Calculated properties

Ag$_{5}$Ge (R32) by r²SCAN -> elastic constant C$_{33}$ 144.3 GPa, elastic constant C$_{44}$ 20.86 GPa, polycrystalline Poisson's ratio ν (Hill average) 0.413, longitudinal sound velocity v$_{l}$ (polycrystalline) 3.552 km/s, speed of sound (shear waves, polycrystal) 1.370 km/s, θ$_{D}$ from the mean sound velocity 178.9 K
BaPbO2 (P4/mmm), on the lattice of BaCaO2 by GGA-PBEsol -> elastic constant C$_{33}$ 228.5 GPa, elastic constant C$_{44}$ 30.86 GPa, polycrystalline Poisson's ratio ν (Hill average) 0.338, longitudinal sound velocity v$_{l}$ (polycrystalline) 4.505 km/s, speed of sound (shear waves, polycrystal) 2.226 km/s, θ$_{D}$ from the mean sound velocity 286.0 K
Cs$_{2}$YScO$_{4}$ (P$\bar{3}$m1) by HSE06 -> elastic constant C$_{33}$ 174.2 GPa, elastic constant C$_{44}$ 25.65 GPa, polycrystalline Poisson's ratio ν (Hill average) 0.281, longitudinal sound velocity v$_{l}$ (polycrystalline) 5.262 km/s, speed of sound (shear waves, polycrystal) 2.901 km/s, θ$_{D}$ from the mean sound velocity 372.6 K
Ti$_{8}$Ru$_{3}$Pd (P4/mmm) by GGA-PBEsol -> elastic constant C$_{33}$ 244.8 GPa, elastic constant C$_{44}$ 86.96 GPa, polycrystalline Poisson's ratio ν (Hill average) 0.290, longitudinal sound velocity v$_{l}$ (polycrystalline) 6.221 km/s, speed of sound (shear waves, polycrystal) 3.385 km/s, θ$_{D}$ from the mean sound velocity 456.4 K
Y$_{6}$Al$_{3}$O$_{2}$ (I4/mmm), on the lattice of Y6In3O2 by GGA-PBEsol -> elastic constant C$_{33}$ 81.40 GPa, elastic constant C$_{44}$ 21.96 GPa, polycrystalline Poisson's ratio ν (Hill average) 0.281, longitudinal sound velocity v$_{l}$ (polycrystalline) 4.864 km/s, speed of sound (shear waves, polycrystal) 2.685 km/s, θ$_{D}$ from the mean sound velocity 309.7 K
Au$_{2}$AlGaO$_{4}$ (R$\bar{3}$m) by GGA-PBEsol -> elastic constant C$_{33}$ 480.2 GPa, elastic constant C$_{44}$ 31.76 GPa, polycrystalline Poisson's ratio ν (Hill average) 0.338, longitudinal sound velocity v$_{l}$ (polycrystalline) 5.212 km/s, speed of sound (shear waves, polycrystal) 2.576 km/s, θ$_{D}$ from the mean sound velocity 381.4 K
SrPbCl$_{6}$ (R$\bar{3}$) by GGA-PBEsol -> elastic constant C$_{33}$ 49.49 GPa, elastic constant C$_{44}$ 5.82 GPa, polycrystalline Poisson's ratio ν (Hill average) 0.224
Nb$_{8}$Al (I4/mmm), on the lattice of Nb8In by r²SCAN -> elastic constant C$_{33}$ 202.0 GPa, elastic constant C$_{44}$ 29.14 GPa, polycrystalline Poisson's ratio ν (Hill average) 0.436